First-principles data

Task: estimate the RPBE//rev-vdW-DF2 result for the reaction Ru(tmm)(CO)3* → Ru(CH2C(CH)CH2)(CO)3* + H* on Ru(0001) precovered with 10.1 O per nm² (1.59 nm² cell, tmm: trimethylenemethane) (remark: the reactant is unbound in this method, so this means little).
Answer: activation energy (E<sub>a</sub>) relative to the adsorbed reactant state 1.17 eV

Q: What does rev-vdW-DF2 give for Zn in place of one Ni atom 3.8 Å below the Si-terminated NiSi2(111) surface?
A: The Zn z-coordinate relative to the top atoms of the clean slab (positive towards vacuum) is -3.72 Å, the Zn displacement from the ideal lattice site is 0.09 Å, the distance from the zinc atom to its nearest silicon neighbor is 2.46 Å, the Bader charge of the zinc atom is -0.24 e and the Δr<sub>max</sub> (host atoms) is 0.21 Å.

Task: estimate the B2GP-PLYP-D3(BJ)//ωB97X-D3(BJ) result for the process BCl<sub>2</sub>(O<sub>2</sub>CH)(g) + e⁻ → BCl<sub>2</sub>(g) + O<sub>2</sub>CH⁺(g, rearranged) + 2e⁻ (remark: not checked against measurements).
Answer: reaction threshold energy from thermochemistry at 0 K 13.05 eV

Task: estimate the HSE06 on r2SCAN geometries result for an O atom (bonded to 3 In; 3.54 Å from the defect) at interstitial H (charge -1; as H on metal; nearest metals In at 2.0 Å, In at 2.0 Å, In at 2.7 Å, In at 3.1 Å and In at 3.2 Å) in indium zinc oxide (amorphous, 5 In per 1 Zn) (remark: such values missed their lab check; a learned potential made the glass; usually not the lowest form at this charge; includes a lasting rearrangement of the glass).
Answer: oxygen-17 quadrupolar coupling C_Q 5.47 MHz

Task: estimate the DD-RSH-CAM result for a Be atom occupying a Mg lattice site in B1 magnesium oxide (remark: the carriers may be the host's own; a charge may not be stable).
Answer: most positive stable charge state 2 e

Task: estimate the LAK on r2SCAN geometries result for an O atom (bonded to 2 Ga and 1 Zn at 1.82 to 1.96 Å) in amorphous InGaZnO_x (In/Ga/Zn molar ratio 4/2/3) (quenched structure 4, no defects) (remark: such values missed their lab check; a learned potential made the glass).
Answer: oxygen-17 quadrupolar coupling C_Q 4.46 MHz

Q: What does r2SCAN-D4//ωB97X-D3(BJ) give for the gas-phase dissociative electron attachment e⁻ + HfMeF3 → HfMeF2⁻ + F (remark: not checked against measurements)?
A: The reaction threshold energy from thermochemistry at 0 K is 6.35 eV.

Q: What does transition-state theory on optB88-vdW//r2SCAN+rVV10 give for bis(ethylcyclopentadienyl)ruthenium adsorbed on a full inhibitor layer of 1-hexyne (bound by BuCCH → C6H9* + ½ H2; 6.1 per nm²), less one molecule per cell, on clean Cu(111) (A = 1.48 nm², P = 10 Pa) (remark: not checked against measurements; with estimated vibrations)?
A: The log10 of the equilibrium site occupancy (fraction of sites) by the intact molecule at 250 °C, neglecting reactions is -5.6.

Task: estimate the PBE0-D3(BJ)//ωB97X-D3(BJ) result for gaseous ZrBr2 (name: zirconium dibromide) (remark: not a one-electron transition, so may not be a spectrum's first strong band).
Answer: vertical IP 7.45 eV

Task: estimate the ωB97M-V//r2SCAN+rVV10 result for the reaction [C4H12NSi]* + Mo(C6H6)2 → [C4H12NSi]Mo(C6H6)* + C6H6 at a full inhibitor layer of bis(dimethylamino)dimethylsilane (bound by SiMe2(NMe2)2 + H* → SiC4H12N* + C2H7N; 2.1 per nm²) on OH-terminated amorphous SiO<sub>2</sub> (4.1 OH nm⁻²) (lateral cell area: 1.45 nm²) (remark: not checked against measurements; a structure isn't fully relaxed; from a constrained structure, not a true saddle; one patch of a glass that a learned potential made; the slab has a lower form).
Answer: transition-state level, with the zero of energy at the separated reactants 0.96 eV

Task: estimate the RPBE result for Cl occupying Ru sites at a symmetric tilt boundary in CsCl-type RuAl (Σ = 5, boundary plane (210), tilt axis [001]) (with 0.84 solute atoms per square nanometre) (remark: not checked against measurements).
Answer: segregation energy from the same sort of site in bulk RuAl (negative if bound) at the most stable site -1.21 eV

Q: What does B3LYP-D4/C-PCM give for the solute In(OH)<sub>2</sub>(H<sub>2</sub>O)-NHIn(OH)<sub>2</sub>(H<sub>2</sub>O) in liquid H2O (before any attack on the bond shown by the dash, its lowest tautomer has a proton moved)?
A: The indium–nitrogen separation along the bond to the leaving group is 2.187 Å.